Calculated properties

Compound; Space group; Case; Functional; Result
Ca2(O2)F2; C2/m, No. 12; -; r²SCAN+rVV10; "modulus of elasticity in shear 32 GPa; elastic modulus 86 GPa"
copper germanium selenide (Cu2GeSe3); Pnma, No. 62; (011) facet; r2SCAN; surface energy γ 0.29 J/m2
LuRuSi3; I4mm, No. 107; -; r2SCAN; "theoretical density 7.26 g/cm3; E_hull (compound itself excluded from the hull) 69 meV atom⁻¹; cohesive energy E_c 5.54 eV/atom; DOS at the Fermi level 0.36 per eV per atom"
Ti3BeB5; P-62m, No. 189; -; r2SCAN; "electrical resistivity due to phonon scattering at room temperature in the direction of highest conductivity, calculated with r²SCAN 6.92 μΩ·cm; r2SCAN electrical resistivity anisotropy ratio (max/min) 1.61; phonon contribution to the resistivity at 77 K (Ziman formula, r2SCAN meta-GGA) 0.23 μΩ·cm; phonon-limited TCR at room temperature 0.533 % per K; τ_Drude (300 K, r2SCAN) 29.8 fs; r2SCAN plasma frequency 4.56 eV"